When the (010) facet of monoclinic YHf5N6 in C2/m (14.5 Å thick film) is calculated with HSEsol (remark: doubtful: it includes the strain energy of another functional's geometry), the surface formation energy is 3.44 J m⁻².
When monoclinic Zr2Ti3O5 in C2/m is calculated with vdW-DF, the theoretical Eg is 0.00 eV.